Simulation summary

When Ca2Mg(BO3)2 (C2/m, monoclinic) (at 600 K) is calculated with r2SCAN, the median heat-carrier MFP is 1.9 nm, the median group velocity of heat-carrying phonons is 3.9 km s⁻¹ and the median τph (heat carriers) is 0.48 ps. We ran r²SCAN+rVV10 on tetradymite (Bi2Te2S) (R-3m, rhombohedral) (at 600 K) and found that its median heat-carrier MFP is 18 nm, its median group velocity of heat-carrying phonons is 1.4 km s⁻¹ and its median τph (heat carriers) is 13 ps.